Compound  Symmetry  Case  Theory  Remark  Calculated VBM–CBM gap [eV]  experiment
ordered Ge0.5Si0.5O2  F-43m  -  HSE06@PBE  -  6.23  -
PdCoFe  P3m1  -  PBE  -  0.00  -
SeS2 (selenium disulfide)  C2  ε_biax = +1% in the (010) plane  GW (G0W0 from PBE)  -  2.03  -
Nb2ZrHfN4  Pmm2  ε_biax = +2% in the (001) plane  WC  -  0.00  -
HgPb3Se4  Pm  -  PBE  -  0.00  -
ordered AlP0.25As0.75  P-4m2  -  r²SCAN  -  1.70  -
Zn3Cd2MgO6  Cm  ε_biax = +1.2% in the (100) plane  HSE06@PBE  -  2.11  -
CdPbCs2Cl6  P4/mmm  -  HSE06@PBE  -  1.91  -
TiHfPb2O6  P4mm  -  rSCAN  -  2.81  -
ordered Sn0.5Ge0.5Se  -  sheet, in-plane εxx = εyy = +1.5%  r2SCAN+rVV10  -  1.26  -
Al4AsPSb2  Pm  ordered Pm structure with 46% unlike-atom pairs  LDA  -  0.67  -
α-tin monoxide  P4/nmm  ε_biax = -2.25% in the (001) plane  LDA  -  0.00  unstrained SnO (P4/nmm): band gap 0.7 eV (indirect, approximate)
cubic germanium telluride  -  -  GW (G0W0 from PBE)  doubtful: the step to a band edge, which was taken from another method's bands, may not hold here  0.35  GeTe (R3m): optical gap 0.8 eV (crystalline, approximate absorption edge, probably Burstein-shifted above the true gap)
ordered Sn0.5Si0.5C  P3m1  ε_biax = -2.25% in the (0001) plane  RPBE+D3  -  1.49  -
TiCuKN2  P-4m2  under biaxial strain of +1% in the (001) plane, other dimensions fixed  GW (G0W0 from LDA)  -  1.49  -
Mg2GeSe6S  -  sheet  revPBE  -  1.52  -